Calculated properties

PET-MAD-S 1.6 (machine-learned potential) run on tetragonal AlGa₃Pt₄Sr₂ (P4̄m2), +1% uniaxial strain along [001] finished: energy relative to the unstrained structure = 0.183 meV per atom, axial stress under uniaxial loading (tensile positive) = 0.287 GPa
vdW-DF2 run on monoclinic HgLi₂SiSSe₃ (Cm), Cm order with 67% unlike pairs finished: calculated electronic band gap = 1.42 eV
OFR2 run on orthorhombic SnAg₂Pd₃ (Cmmm) finished: formation energy from the elements = -0.28 eV per atom
PET-OMAD-S (machine-learned potential) run on monoclinic W₂Pb₂N₅ (C2/m) finished: G_H = 33.11 GPa, Young's modulus (Voigt–Reuss–Hill average) = 87.52 GPa, Poisson's ratio from the Hill-averaged bulk and shear moduli = 0.322, longitudinal wave velocity of the polycrystalline aggregate = 3.603 km/s, transverse sound velocity v_t of the polycrystalline aggregate = 1.847 km/s, θ_D from the mean sound velocity = 243.4 K
DFT-r2SCAN run on tetragonal AlTa (P4/mmm), on the lattice of TaRu finished: density of states within about 0.2 eV of the Fermi energy = 0.639 states/eV per atom, average band velocity magnitude at E_F = 5.565 10⁵ m/s
DFT (LDA) run on tetragonal Sc₂Tl₂As₂O (I4/mmm) finished: density of states within about 0.2 eV of the Fermi energy = 0.168 states/eV per atom
DFT (LDA) run on triclinic C₁₈H₁₆N₄O₂ (P1̄), at 4 GPa (remark: doubtful) finished: reciprocal of the direction-averaged inverse hole effective mass = 3.046 mₑ
DFT-PBEsol run on cubic Co₆Ti₂B (Fm3̄m) (remark: doubtful: two programs disagree under PBEsol) finished: magnetic moment per atom = 0.11 μB per atom
DFT-r2SCAN run on orthorhombic Pt₃V₂ (Immm), at 6 GPa finished: lattice parameter along the a axis = 2.691 angstrom, cell parameter along the b axis = 3.801 angstrom, c-axis lattice parameter = 13.71 angstrom, ρ_calc = 16.27 g/cm3, mean nearest-neighbor separation = 2.648 angstrom, minimum first-shell coordination distance d_min of Pt = 2.641 angstrom
DFT (LDA) run on rhombohedral Fe₃N₂ (R3̄c), spins parallel (remark: doubtful) finished: average volume per atom = 8.2 Å^3/atom
PET-OMat-S+D3(BJ) (machine-learned potential) run on CdSiO3 (P21/c), +2% uniaxial strain along [010], other dimensions held finished: energy relative to the unstrained structure = 3.170 meV per atom, axial stress under uniaxial loading (tensile positive) = 3.745 GPa
DFT-PBEsol run on hexagonal Hf₄SiC₃ (P6₃/mmc) (remark: doubtful) finished: density of states within about 0.4 eV of the Fermi energy = 0.199 states/eV per atom
DFT-r2SCAN run on orthorhombic InPt₄La (Cmmm) finished: calculated electronic band gap = 0.00 eV
MACE-MPA-0+D3(BJ) (machine-learned potential) run on Ag4CuAuNb2Te8 (I-4m2), at 1.5 GPa finished: average volume per atom = 28.1 Å^3/atom
PET-OMat-S (machine-learned potential) run on cubic PdSi (F4̄3m) finished: ΔE (vs. Pnma phase) = 471.2 meV per atom
DFT-PBEsol run on triclinic GaAl₅P₅As (P1) finished: average electron effective mass = 0.31 mₑ
LAK run on monoclinic BiSe₂ (C2/m), -3.6% uniaxial strain along [010] finished: calculated electronic band gap = 1.18 eV
DFT-r2SCAN run on cubic RuTlCsBr₆ (F4̄3m) finished: calculated electronic band gap = 0.00 eV
DFT-PBEsol run on orthorhombic Cu₃Sr₂O₅ (Cmmm), -2% biaxial strain in the (010) plane finished: calculated electronic band gap = 0.00 eV
rev-vdW-DF2 run on monoclinic ReMo₂S₄Se₂ (Cm), -0.75% biaxial strain in the (001) plane finished: average volume per atom = 18.4 Å^3/atom
DFT-PBEsol run on hexagonal ScCsTe₂ (P6₃/mmc) finished: formation energy from the elements = -1.24 eV per atom
DFT-r2SCAN run on Co6BSiGe (P-6), no spin finished: average volume per atom = 10.1 Å^3/atom
DFT-r2SCAN run on orthorhombic InAg₄La (Cmmm) finished: formation energy from the elements = -0.28 eV per atom
DFT-r2SCAN run on tetragonal ZnCdTe₂ (P4̄m2) finished: reciprocal of the direction-averaged inverse hole effective mass = 0.220 mₑ, median optical transition energy E_med = 4.646 eV